PBE run on Mn2O3 [R-3] finished: ρ = 5.18 g/cm3, signed distance to the hull of all other phases (positive above) = 8 meV atom⁻¹, crystal binding energy relative to isolated atoms = 5.07 eV/atom; vs experiment: Mn2O3 (phase not stated): density 4.8 g/cm³, cohesive energy 2267.9 kJ/mol (298 K)
HSE06 run on CaMg4ZnP4 [Pm, #6] finished: calculated minimum direct energy gap = 1.99 eV
r²SCAN+U run on double perovskite Ba2NiMoO6 [Fm-3m, #225] finished: ρ = 6.64 g/cm3
HSE06 run on NaCu2InI6 [Cm, #8] finished: calculated minimum direct energy gap = 0.47 eV
r²SCAN+U run on Li2Mn9O16 [P-4, #81] finished: ρ = 4.42 g/cm3, signed distance to the hull of all other phases (positive above) = 55 meV atom⁻¹
r2SCAN run on Heusler Co2TiSi, spin-restricted finished: ρ = 7.04 g/cm3, crystal binding energy relative to isolated atoms = 5.22 eV/atom, total DOS at the Fermi energy = 1.32 per eV per atom
r2SCAN run on Sr6NiCdSn [Immm, #71] finished: net magnetic moment μ = 0.01 μB/atom
r2SCAN run on Li2Be2O3 [Pnnm] finished: ρ = 2.61 g/cm3, signed distance to the hull of all other phases (positive above) = 38 meV atom⁻¹, crystal binding energy relative to isolated atoms = 5.27 eV/atom